Y2Ni2Sn in Immm, (010) surface, 5.6 Å film | DFT (PBEsol) | work function 3.87 eV
intermetallic ZrNiAuAl(10-10) surface in P-3m1, trigonal, 11.0 Å slab | WC (remark: doubtful: it includes the strain energy of another functional's geometry) | surface energy 2.37 J/m2
intermetallic YTi₂Ir₂(100) surface in I4/mmm, tetragonal, 4.2 Å slab | DFT-LDA (remark: doubtful: it includes the strain energy of another functional's geometry) | surface energy 1.89 J/m2
Zr₅Te₆ (zirconium telluride) in P-3m1, trigonal, Fe substitutional on Zr (site 1 of 4), 1/15 substitution | r2SCAN meta-GGA | substitution energy 2.94 eV
Ti₃CoS₆ (titanium cobalt sulfide) in R-3, rhombohedral | PBEsol+DMFT | theoretical band gap 0.00 eV [experiment: Co0.3333TiS2 (alloy): band gap 0 eV (a metal, no gap)]
YNi2Al2 in I4/mmm, (100) surface, 8.1 Å film | r2SCAN meta-GGA | work function 4.12 eV
BaAgVTe₃ (barium silver vanadium telluride) in P2₁/m, monoclinic | PET-OMat-S (machine-learned potential) | lowest optical phonon at the zone centre (negative if imaginary) 35.91 cm⁻¹
ZrVSe₄ (zirconium vanadium selenide) in P2₁, monoclinic | DFT (PBEsol) | shortest distance between two atoms 2.435 Å